Computed values

## (100) Nb2Ga2Cu3NaO12 surface (Pn-3, No. 201)
r2SCAN results
remark: may be polar
surface energy: 1.07 J/m²

## (010) CdMgPN3 surface (Pna21, No. 33)
r2SCAN results
ionization potential: 3.89 eV